{"compound": "Rb4KNaSb2", "space_group": "P-6m2", "method": "r²SCAN+D4", "remark": "doubtful: the smearing may have much effect on the result", "calculated band gap [eV]": 0.6}
{"compound": "Ag₃Sn₄", "space_group": "P3̄m1", "method": "r²SCAN", "calculated band gap [eV]": 0.0}
{"compound": "K₂PbHfSe₄", "space_group": "P2/m", "method": "r²SCANh", "calculated band gap [eV]": 1.3}
{"compound": "BaPbTa2S6", "space_group": "P4/mmm", "method": "WC", "calculated band gap [eV]": 0.0}